Computed values

- gaseous Fe(CO)4(PF3), name: tetracarbonyl(trifluorophosphine)iron: ωB97M-V without VV10//ωB97X-D3(BJ) (remark: not checked against measurements) mean static electronic polarizability 16.4 Å³
- gaseous InMe2(iPr-amd), name: (N,N'-diisopropylacetamidinato)dimethylindium: ωB97M-V without VV10//ωB97X-D3(BJ) (remark: not checked against measurements) mean static electronic polarizability 26.4 Å³
- gaseous MgCp(OtBu), name: (tert-butoxo)(cyclopentadienyl)magnesium: ωB97M-V without VV10//ωB97X-D3(BJ) (remark: not checked against measurements) mean static electronic polarizability 18.8 Å³